Computed values

Crystal	System	Theory	Mixing energy relative to isostructural PbSnSe₃ and PbSnS₃ sheets [meV atom⁻¹]
SnPbSeS₂	2D slab	rev-vdW-DF2	5.917